{"formula": "C", "sg": "#227", "case": "Br_i defect, at the global minimum of its migration energy profile", "xc": "HSE06 hybrid DFT", "remark": "depends on the cell's size; the same calculation in r2SCAN missed its lab check", "trace of the relaxation volume tensor for q = -1, EF at the VBM [Å3]": 24.9, "relaxation volume in charge state -1 with the Fermi level at the conduction band minimum [Å3]": 24.0}
{"formula": "an adlayer of CO on Sc/Si-terminated ScSi(010) (axes c < a < b)", "case": "1.16 nm² cell", "xc": "optB88-vdW//rev-vdW-DF2", "remark": "not checked against measurements", "E_ads per adsorbate at 0.9 nm⁻² (average, negative = bound) [eV]": -1.69, "E_ads per adsorbate at 3.4 nm⁻² (average, negative = bound) [eV]": -1.71, "E_ads per adsorbate at 4.3 nm⁻² (average, negative = bound) [eV]": -1.55, "E_ads per adsorbate at 5.2 nm⁻² (average, negative = bound) [eV]": -1.46, "E_ads per adsorbate at 6.9 nm⁻² (average, negative = bound) [eV]": -1.33, "E_ads per adsorbate at 8.6 nm⁻² (average, negative = bound) [eV]": -1.20}